DFT results

[PBE+D3] orthorhombic zinc silicon nitride [Pna21], -3% uniaxial strain along [001], other dimensions held: conduction-band effective mass = 0.36 mₑ
[LDA] ordered GeS0.125Se0.875 [Cm]: conduction-band effective mass = 0.23 mₑ
[LDA] Sn4Hf3GeN8 [Pm]: conduction-band effective mass = 0.45 mₑ
[PBE] PbCdTe2 [P3m1]: conduction-band effective mass = 0.33 mₑ
[GLLB-SC] GeSiO4 [C2221], +2% uniaxial strain along [001], other dimensions held: conduction-band effective mass = 0.59 mₑ
[PBE] Sr2HfTiO6 [P4/mmm], +4.5% biaxial strain in the (110) plane, other dimensions held: conduction-band effective mass = 0.78 mₑ
[PBE] ordered InSe0.75S0.25, isolated sheet, +2% biaxial strain in its plane: conduction-band effective mass = 0.19 mₑ
[PBE] Sr2HgB2O6 [R-3m], -3% biaxial strain in the (0001) plane: conduction-band effective mass = 0.36 mₑ
[PBEsol] ordered Hf0.5Ti0.5O2 [Pc], -1.5% biaxial strain in the (010) plane, other dimensions held (remark: doubtful): conduction-band effective mass = 2.54 mₑ
[PBEsol] Ta2O5 (tantalum(V) oxide) [Pmm2], -3.6% uniaxial strain along [010], other dimensions held: conduction-band effective mass = 0.61 mₑ
[GFN1-xTB (tight binding)] GeSi5C6 [P3m1]: conduction-band effective mass = 0.66 mₑ
[PBE] ZrGe3O8 [C222]: conduction-band effective mass = 0.39 mₑ